Simulation summary

When the amorphous phase of Ni45Al30C25 (melt-quenched, atoms at rest) is calculated with r²SCAN + Kubo-Greenwood on PBEsol geometries (remark: this method missed its lab check on glasses; some light atoms bonded to each other; not fully relaxed; a learned potential made the glass), the residual electrical resistivity is 202 μΩ cm. We ran LDA + Kubo-Greenwood on PBEsol geometries on randomly distributed Ag_W substitutional defects in W (Im-3m, No. 229) (12.0 per 100 lattice sites, atoms at rest, averaged over directions) (remark: spin-orbit coupling, which is left out, would probably raise it) and found that its residual electrical resistivity is 71.2 μΩ cm and its residual electrical resistivity normalized by defect concentration is 5.9 μΩ cm per % of sites. We ran LDA + Kubo-Greenwood on PBEsol geometries on randomly distributed Ge_Ru substitutional defects in Ru (P63/mmc, No. 194) (12.0 per 100 lattice sites, atoms at rest, averaged over directions) and found that its residual electrical resistivity is 76.6 μΩ cm and its residual electrical resistivity normalized by defect concentration is 6.4 μΩ cm per % of sites. We ran r²SCAN + Kubo-Greenwood on PBEsol geometries on randomly distributed Nb_Sc substitutional defects in Al3Sc (Pm-3m, No. 221) (2.9 per 100 lattice sites, or 12% of the Sc sites, atoms at rest, averaged over directions) (remark: the extrapolation to zero broadening is over 20% unsure) and found that its residual electrical resistivity is 15.6 μΩ cm and its residual electrical resistivity normalized by defect concentration is 5.4 μΩ cm per % of sites.